Computed values

CoPdNi in Imm2 was studied in MACE-MPA-0 (machine-learned potential), where its bulk modulus equals 181 GPa. Within GGA-PBEsol, Zr2PdZn in Fm-3m is found to have a bulk modulus of 133 GPa. Within GGA-PBEsol, HfTi3P2 in I4mm is found to have a bulk modulus of 167 GPa. CrCo2Ir2ZnGa2 in P4mm was studied in MACE-MPA-0 (machine-learned potential), where its bulk modulus equals 194 GPa. Within GGA-PBEsol, InSe2 in P1 (remark: doubtful: this method may have relaxed the cell to another structure than the given one) is found to have a bulk modulus of 26 GPa. V3NbHf2N6 in P3m1 was studied in MACE-MPA-0 (machine-learned potential), where its bulk modulus equals 236 GPa. Within PET-OMat-S (machine-learned potential), Ta3TiC2Pb2 in P3m1 is found to have a bulk modulus of 131 GPa. Within PET-OMat-S (machine-learned potential), Co3Ga2Zn2 in R-3m is found to have a bulk modulus of 132 GPa. Within HSEsol, Sc2OsPd in P4/mmm is found to have a bulk modulus of 152 GPa. Within GGA-PBEsol, FeAlGe in Pnma is found to have a bulk modulus of 152 GPa. Within SevenNet-0 (machine-learned potential), ScNiGa5 in P4/mmm is found to have a bulk modulus of 72 GPa. Ca3La3As2PS3 in Cm was studied in PET-MAD-S 1.6 (machine-learned potential), where its bulk modulus equals 55 GPa. FeCoAl2 in I41/amd was studied in EAM (force field), where its bulk modulus equals 117 GPa. Within SevenNet-l3i5 (machine-learned potential), Cs4KCuO2Te in P4/mmm is found to have a bulk modulus of 17 GPa. Within r²SCAN, V2Al in Fmmm is found to have a bulk modulus of 167 GPa. Within rVV10, C10Br8 in P2_1/c is found to have a bulk modulus of 14 GPa. Ga3Al2N2As3 in Cm was studied in SevenNet-0 (machine-learned potential), where its bulk modulus equals 70 GPa. Ca2LaYCu2Se6 in Pm was studied in SevenNet-l3i5 (machine-learned potential), where its bulk modulus equals 47 GPa. Ca3PBrCl2 in P4/mmm was studied in GGA-PBEsol, where its bulk modulus equals 43 GPa. Ta5Mo3 in P4/mmm was studied in PET-OMat-S (machine-learned potential), where its bulk modulus equals 212 GPa. Within GGA-PBEsol, MgCd3Zn2S6 in P3m1 is found to have a bulk modulus of 65 GPa. Within HSE, BaSrSbI in R3m is found to have a bulk modulus of 22 GPa. Within GGA-PBEsol, Cs2KHfOF5 in I4mm is found to have a bulk modulus of 35 GPa. HgPtF6 in R-3 was studied in MACE-MPA-0 (machine-learned potential), where its bulk modulus equals 31 GPa. U2Zr in P6/mmm was studied in GGA-PBEsol, where its bulk modulus equals 123 GPa. Within PET-OMat-S (machine-learned potential), VPSe in Immm is found to have a bulk modulus of 119 GPa. Within SevenNet-l3i5 (machine-learned potential), ScAgLi2 in Fm-3m is found to have a bulk modulus of 45 GPa. Within r²SCAN, InAlPAs in P3m1 is found to have a bulk modulus of 72 GPa. Within GGA-PBEsol, K2GeBr6 in I4/m (in the K2GeCl6 lattice) is found to have a bulk modulus of 39 GPa. TlZnSbBr6 in P312 (in the TlCdSbBr6 lattice) was studied in PET-OMAD-S (machine-learned potential), where its bulk modulus equals 13 GPa. Rh3CuAl2 in P3m1 was studied in r²SCAN, where its bulk modulus equals 189 GPa. Within MACE-MPA-0 (machine-learned potential), Hf4Mn2Fe3Co3 in C2/m is found to have a bulk modulus of 159 GPa.